We ran r2SCAN on neutral Sc on the Y site (site 3 of 3) in monoclinic Y3Sc5N8 (P2/m) (32-site supercell) and found that its calculated widest gap near the Fermi level is 0.391 eV and its calculated gap between filled and empty levels is 0.391 eV.
We ran r2SCAN on a neutral Sc vacancy (site 2 of 2) in Sc3In2GaN6 (P-3m1) (36-atom cell) (remark: doubtful: the moment doesn't fit the electron count, so bands are partly filled on this k-mesh) and found that its calculated widest gap near the Fermi level is 1.673 eV and its calculated gap between filled and empty levels is 0.000 eV.
When undoped CdTe (F-43m) is measured, the band gap is 1.56 eV (bulk). When Si substituting for Te in zinc-blende CdTe (F-43m) (12.5% Si) is calculated with HSE03 (remark: doubtful: the moment doesn't fit the electron count, so bands are partly filled on this k-mesh), the calculated widest gap near the Fermi level is 0.786 eV, the calculated gap between filled and empty levels is 0.000 eV, the net spin moment of the cell is 1.215 μB and the largest spin moment on one atom is 0.247 μB.
When La2ScAlO6 (P21/c) is calculated with HISS, the calculated widest gap near the Fermi level is 6.693 eV and the calculated gap between filled and empty levels is 6.693 eV.
When undoped SiO2 (amorphous, fused silica) is measured, the band gap is 8.9 eV. We ran HISS on a Sb atom occupying a Si lattice site (site 2 of 2) in monoclinic silicon dioxide (SiO2) (Cc) (1 of 12 replaced) and found that its calculated widest gap near the Fermi level is 3.082 eV, its calculated gap between filled and empty levels is 2.783 eV, its net spin moment of the cell is 1 μB and its largest spin moment on one atom is 0.194 μB.
We ran r2SCAN on a neutral missing Ru atom in monoclinic Li2MgRuO4 (P2/m) (32-site supercell) and found that its calculated widest gap near the Fermi level is 0.314 eV and its calculated gap between filled and empty levels is 0.000 eV.
When orthorhombic MgCu2SiSe4 (Pmn2_1) is calculated with HSE06, the calculated widest gap near the Fermi level is 2.115 eV and the calculated gap between filled and empty levels is 2.115 eV.
We ran HSEsol on a Ga atom occupying an Al lattice site (site 1 of 2) in orthorhombic In4Al2P5As (Pmm2) (1 of 4 replaced) (remark: doubtful) and found that its calculated widest gap near the Fermi level is 1.524 eV.
We ran r2SCAN on a neutral missing Al atom in tetragonal InAl2BN4 (P-42m) (64-site supercell) and found that its calculated widest gap near the Fermi level is 1.411 eV and its calculated gap between filled and empty levels is 0.078 eV.
When WCl2Br2 (Immm) is calculated with r2SCAN+rVV10, the calculated widest gap near the Fermi level is 1.063 eV and the calculated gap between filled and empty levels is 0.251 eV.
We ran HSE06 on a P atom occupying a C lattice site in tetragonal Si4CGe3 (I-42m) (1 of 8 replaced) and found that its calculated widest gap near the Fermi level is 0.755 eV and its calculated gap between filled and empty levels is 0.000 eV.
We ran rMGGAC on rhombohedral AsP3 (R3) and found that its calculated widest gap near the Fermi level is 1.575 eV and its calculated gap between filled and empty levels is 1.575 eV.
When B substituting for Si (site 2 of 2) in HfSiC2 (P63mc) (1 in 12) is calculated with HSE12, the calculated widest gap near the Fermi level is 1.561 eV, the calculated gap between filled and empty levels is 1.561 eV, the net spin moment of the cell is 1 μB and the largest spin moment on one atom is 0.331 μB.
We ran HSE06 on a B atom occupying a Ni lattice site in rhombohedral Ba3NiO4 (R-3c) (1 of 4 replaced) and found that its calculated widest gap near the Fermi level is 0.897 eV, its calculated gap between filled and empty levels is 0.875 eV, its net spin moment of the cell is 5 μB and its largest spin moment on one atom is 1.529 μB.
When a Sr atom occupying a Ca lattice site in monoclinic calcium tungsten oxide (CaWO4) (P2/c) (1 of 4 replaced) is calculated with DD-RSH-CAM, the calculated widest gap near the Fermi level is 6.449 eV and the calculated gap between filled and empty levels is 6.449 eV.
We ran HSE06 on a Sb atom occupying a Bi lattice site in rhombohedral LuBiO3 (R3c) (25% Sb substitution) and found that its calculated widest gap near the Fermi level is 4.374 eV and its calculated gap between filled and empty levels is 4.374 eV.
We ran PBE0 on a neutral missing Te atom (site 1 of 3) in triclinic Sb2STe2 (P-1) (30-site supercell) and found that its calculated widest gap near the Fermi level is 1.091 eV and its calculated gap between filled and empty levels is 1.091 eV.
When a Sn atom occupying a Sb lattice site in hexagonal Ca3NSb (P6_3/mmc) (1 of 6 replaced) is calculated with HSE06, the calculated widest gap near the Fermi level is 0.950 eV and the calculated gap between filled and empty levels is 0.000 eV.
When neutral As on the Ga site (site 2 of 3) in monoclinic ordered In0.625Ga0.375As0.625Sb0.375 (Cm) (48-site supercell) is calculated with LC-ωPBE (remark: doubtful), the calculated widest gap near the Fermi level is 3.674 eV and the calculated gap between filled and empty levels is 3.674 eV.
When S substituting for O (site 3 of 6) in CuI2O6 (P21) (1 in 24) is calculated with r2SCAN+rVV10, the calculated widest gap near the Fermi level is 1.041 eV and the calculated gap between filled and empty levels is 1.041 eV.
We ran HSE06 on Be2CdSe3 (Fdd2) and found that its calculated widest gap near the Fermi level is 3.374 eV and its calculated gap between filled and empty levels is 3.374 eV.
We ran HSE06 on a Ca atom occupying a Mg lattice site (5-fold site) in tetragonal magnesium boron nitride (Mg3BN3) (P4/mmm) (1 of 24 replaced) and found that its calculated widest gap near the Fermi level is 1.423 eV and its calculated gap between filled and empty levels is 1.423 eV.
We ran PBE0-1/3 on orthorhombic ordered MgPb2S2.5Se0.5 (Pmm2) and found that its calculated widest gap near the Fermi level is 2.253 eV and its calculated gap between filled and empty levels is 2.253 eV.
When orthorhombic gold monoiodide (AuI) (Fddd) is calculated with HSE06, the calculated widest gap near the Fermi level is 2.688 eV and the calculated gap between filled and empty levels is 2.688 eV.
When a Sb atom occupying a P lattice site in monoclinic InAl3N3P (Pm) (1 of 4 replaced) is calculated with HSEsol, the calculated widest gap near the Fermi level is 0.789 eV.
When a sheet of MgSb2F8 is calculated with HSE06, the calculated widest gap near the Fermi level is 6.646 eV and the calculated gap between filled and empty levels is 6.646 eV.
We ran TM on a Si atom occupying an Al lattice site (site 4 of 4) in monoclinic ordered Ga0.5Al0.5As0.875Sb0.125 (Cm) (1 of 8 replaced) and found that its calculated widest gap near the Fermi level is 0.459 eV and its calculated gap between filled and empty levels is 0.000 eV.
We ran r2SCAN0 on N substituting for O (next to 2 Al and 1 As) in AlAsO4 (Cmmm) (1 in 32) and found that its calculated widest gap near the Fermi level is 4.702 eV, its calculated gap between filled and empty levels is 4.702 eV, its net spin moment of the cell is 1 μB and its largest spin moment on one atom is 0.695 μB.
When a neutral missing Zn atom in orthorhombic Mg3CdZn2O6 (C222) (48-site supercell) is calculated with HSE06, the calculated widest gap near the Fermi level is 2.020 eV, the calculated gap between filled and empty levels is 0.509 eV, the net spin moment of the cell is 2 μB and the largest spin moment on one atom is 0.614 μB.
When a Br atom occupying an O lattice site in spinel nickel germanate (1 of 16 replaced) is calculated with r2SCANh, the calculated widest gap near the Fermi level is 0.793 eV, the calculated gap between filled and empty levels is 0.793 eV, the net spin moment of the cell is 15 μB and the largest spin moment on one atom is 1.717 μB.
We ran HSE06 on a neutral missing N atom (site 3 of 4) in monoclinic Sc6AlN7 (C2/m) (42-site supercell) and found that its calculated widest gap near the Fermi level is 0.883 eV and its calculated gap between filled and empty levels is 0.000 eV.
When an O atom occupying a F lattice site in cubic lutetium trifluoride (LuF3) (Pm-3m) (1 of 24 replaced) is calculated with HSE06, the calculated widest gap near the Fermi level is 3.867 eV, the calculated gap between filled and empty levels is 3.584 eV, the net spin moment of the cell is 1 μB and the largest spin moment on one atom is 0.736 μB.